Computed values

Crystal & Symmetry & measured & Theory & Calculated band gap [eV] \\
\hline
C$_4$H$_{10}$SeSn & P2$_1$/c, No. 14 & - & r²SCAN+rVV10 & 3.28 \\
Na2BaNpBr8 & P2/m & - & DFT-HSE06 & 2.06 \\
TlMgNpCl$_6$ & P$\bar{3}$1c, No. 163 & - & r²SCAN+U & 2.90 \\
SrLaAgSe3 & Pnma & - & DFT-HSE06 & 2.32 \\
MgTe & R$\bar{3}$m, No. 166 & MgTe (phase not stated): band gap = 3.6 eV & DFT-HSE06 & 2.83 \\
Zr$_3$Bi & I$\bar{4}$, No. 82 & Zr3Bi (A15, Pm-3n): band gap = 0 eV (a metal, no gap) & DFT-r2SCAN & 0.00 \\
SrGdAgTe$_2$Se & Cmcm, No. 63 & - & r²SCAN+rVV10 & 1.21 \\
Cs$_2$SrCaAs$_2$ & P$\bar{4}$m2, No. 115 & - & r²SCAN+rVV10 & 1.69 \\
CuAg$_{12}$Au$_3$ & P4/mmm, No. 123 & - & DFT-r2SCAN & 0.00 \\
Tl$_2$CoCl$_4$ & P2$_1$/m, No. 11 & - & DFT-HSE06 & 4.05 \\
Ca$_2$FeAlO$_5$ & Pnma, No. 62 & - & DFT-HSE06 & 3.62 \\
RbLuZnSe$_3$ & Cmcm, No. 63 & - & DFT-HSE06 & 3.09 \\
KCeAgTe$_4$ & Pmmn, No. 59 & - & DFT-HSE06 & 0.00 \\
Ba$_2$Pd$_6$GaSb & R$\bar{3}$m, No. 166 & - & DFT-r2SCAN & 0.00 \\
PuRhP & P63/mmc & - & DFT-r2SCAN & 0.00 \\
ScIr2O6 & P-31m & - & DFT-r2SCAN & 0.00 \\
CsKB$_8$O$_{12}$F$_2$ & P321, No. 150 & - & DFT-HSE06 & 8.12 \\
CaMgMnF$_6$ & P$\bar{3}$1c, No. 163 & - & DFT-HSE06 & 6.07 \\
IrSi$_2$ & Fm$\bar{3}$m, No. 225 & - & DFT-r2SCAN & 0.00 \\
Sb$_2$OS$_2$ & P4/nmm, No. 129 & - & DFT-HSE06 & 0.47 \\
C$_{11}$H$_{16}$Cu$_3$N$_6$OS$_3$ & P$\bar{1}$, No. 2 & - & DFT-HSE06 & 2.21 \\
double perovskite Sr$_2$EuSbO$_6$ & - & - & DFT-HSE06 & 3.64 \\
Ba$_4$MnAs$_4$ & P4$_2$/nmc, No. 137 & - & DFT-HSE06 & 0.00 \\
TiNbO$_4$ & P2$_1$/c, No. 14 & - & r²SCAN+U & 0.27 \\
AgNi$_2$RuO$_6$ & R3, No. 146 & - & r²SCAN+U & 0.30 \\
Zr$_6$C$_5$ & C2/m, No. 12 & - & DFT-r2SCAN & 0.00 \\
ordered Hg$_{0.25}$Zn$_{0.75}$Se & Pmn2$_1$, No. 31 & - & DFT-HSE06 & 1.70 \\
Sr$_2$La$_6$Cu$_3$IrO$_{16}$ & C2/m, No. 12 & - & DFT-HSE06 & 1.61 \\
La$_2$Mn$_3$FeGe$_4$ & P$\bar{4}$m2, No. 115 & - & DFT-r2SCAN & 0.00 \\
Cs$_2$SrCaBr$_6$ & Fm$\bar{3}$m, No. 225 & - & DFT-HSE06 & 5.56 \\
Ra$_3$TiS$_5$ & I4/mcm, No. 140 & - & DFT-HSE06 & 2.43 \\
Sr$_4$PdBi$_8$ & Pmm2, No. 25 & - & r²SCAN+rVV10 & 0.00 \\